Calculated properties

DFT-PBEsol gives ZnLiP [F$\bar{4}$3m, #216] (-3% biaxial strain in the (111) plane, other dimensions held) a lowest optical phonon at the zone centre (negative if imaginary) of 250.3 cm⁻¹.
PET-MAD-S 1.6 (machine-learned potential) gives Zr3N2 [R-3m] a lowest optical phonon at the zone centre (negative if imaginary) of 118.0 cm⁻¹.
rVV10 predicts that BiYO$_{2}$I$_{2}$ [P4mm, #99] (+2% biaxial strain in the (001) plane) has a lowest optical phonon at the zone centre (negative if imaginary) of 37.96 cm⁻¹.
HISS predicts that Hf2LiIn [P4/mmm] has a lowest optical phonon at the zone centre (negative if imaginary) of 90.90 cm⁻¹.
PET-MAD-S 1.6 (machine-learned potential) predicts that ZrScN$_{2}$ [R$\bar{3}$m, #166] has a lowest optical phonon at the zone centre (negative if imaginary) of 199.8 cm⁻¹.
DFT-r2SCAN gives Pb$_{2}$CuAs$_{3}$ [Cc, #9] (-1.5% biaxial strain in the (010) plane) a lowest optical phonon at the zone centre (negative if imaginary) of 32.79 cm⁻¹.
DFT-PBEsol gives V4Au2CN [P-3m1] a lowest optical phonon at the zone centre (negative if imaginary) of 61.97 cm⁻¹, a resistivity from phonons at 300 K (in the basal plane) of 21.15 μΩ cm, a resistivity from phonons at 300 K (along c) of 18.48 μΩ cm, an electron-phonon coupling constant λ of 0.291 and an electrons' mean free path at 300 K of 6.535 nm.
BEEF-vdW gives Zn$_{2}$RhY$_{3}$ [P4/mmm, #123] a lowest optical phonon at the zone centre (negative if imaginary) of 64.86 cm⁻¹.
DFT-PBEsol gives SnSi$_{2}$Ge$_{2}$ [Cm, #8] (at 1.5 GPa) a lowest optical phonon at the zone centre (negative if imaginary) of 50.29 cm⁻¹.
DFT (LDA) gives Cu$_{2}$PbO$_{3}$ [Cmmm, #65] (on the lattice of BaCu2O3) a lowest optical phonon at the zone centre (negative if imaginary) of -182.8 cm⁻¹.
DFT-PBEsol gives ZrTi2NbGe2 [P4mm] a lowest optical phonon at the zone centre (negative if imaginary) of 110.6 cm⁻¹, a resistivity from phonons at 300 K (in the basal plane) of 27.78 μΩ cm, a resistivity from phonons at 300 K (along c) of 71.56 μΩ cm, an electron-phonon coupling constant λ of 0.379 and an electrons' mean free path at 300 K of 3.976 nm.
DFT-r2SCAN gives PbGe2Si3N8 [R-3m] a lowest optical phonon at the zone centre (negative if imaginary) of 123.2 cm⁻¹, a mean lattice thermal conductivity at 300 K of 17.28 W/(m K), a lattice thermal conductivity across the c axis at 300 K of 16.20 W/(m K), a lattice thermal conductivity along the c axis at 300 K of 19.44 W/(m K) and a mean lattice thermal conductivity at 300 K with a single isotope of each element of 17.56 W/(m K).